When an As-for-Se substitution (next to 1 Mo and 2 Re) in a sheet of TaMoReSe6 (1 in 18) is calculated with r2SCAN, the total spin magnetic moment of the cell is 1 μ_B and the largest local spin magnetic moment μ_spin is 0.299 μ_B.

When Au substituting for Zn in La6CoZn2 (space group P-62m) (1 in 6) is calculated with r2SCAN, the DOS within ~0.4 eV of EF is 1.141 states/eV per atom.

We ran HSE06 on a Sb-for-Se substitution (3-fold site) in In2ZrSe3 (space group #11) (1 in 12) and found that its theoretical E_gap (HOMO-LUMO) is 0.000 eV.

When a Sb-for-Pt substitution in Pt2AgSe4 (space group #141) (1 in 8) is calculated with r2SCAN, the substitution energy is 0.95 eV.

We ran HSEsol on a (100) slab of Pd2Ni (space group #139) (5.4 Å film) (remark: doubtful) and found that its WF is 4.78 eV.

We ran LDA on a neutral Ba vacancy (site 1 of 2) in Ba2BiNbO6 (space group #146) (30-atom cell) and found that its largest local spin magnetic moment μ_spin is 0.000 μ_B.

When a neutral Mg vacancy in MgNiIn5 (space group #123) (28-atom cell) is calculated with HSE06, the DOS within ~0.4 eV of EF is 0.360 states/eV per atom.

When LaPdGeP (space group #129) is calculated with PBEsol, the elastic modulus C33 is 161.2 GPa, the elastic modulus C44 is 30.87 GPa, the Poisson's ratio (Hill) is 0.316, the polycrystalline longitudinal elastic wave velocity vl is 4.465 km/s, the polycrystalline shear wave velocity is 2.318 km/s and the elastic Debye temperature θD is 281.4 K.

We ran DD-RSH-CAM on a neutral O interstitial in Cs2NaInBr6 (space group Fm-3m) (30-atom cell) and found that its theoretical width of the largest electronic gap close to EF is 4.682 eV and its theoretical E_gap (HOMO-LUMO) is 4.682 eV.

We ran LDA on a (010) slab of Hf2ZrTiN4 (space group #12) (4.7 Å film) and found that its WF is 3.25 eV.

When neutral interstitial Ar in Sc2FeAl4Si2 (space group #139) (36-atom cell, from the pure elements) is calculated with LDA (remark: doubtful: it includes the strain energy of another functional's geometry), the energy of formation is 5.34 eV.

When shandite-type Rh3In2S2 is calculated with mBEEF, the volume is 17.7 Å^3/atom.